Calculated properties

A cadmium dopant on a copper site (Cd_{Cu}) in CuInSi2O6 in R3, no. 146 (sublattice concentration 1/4) was studied in WC (remark: doubtful: it includes the strain energy of another functional's geometry), where its substitution energy equals 0.25 eV.
The (110) face of Al2SiSe in I-42d, no. 122 (6.0-Å-thick slab) was studied in DFT (PBEsol), where its surface energy equals 0.78 J/m2.
The (100) face of BaFeRhAs2 in I-4m2, no. 119 (4.0-Å-thick slab) was studied in HSE06 hybrid DFT, where its computed band gap equals 0.00 eV.
A neutral bismuth vacancy (V_{Bi}) (5-fold site) in a sheet of bismuth telluride (supercell size: 30 atoms) was studied in BLYP, where its electron affinity equals 3.90 eV.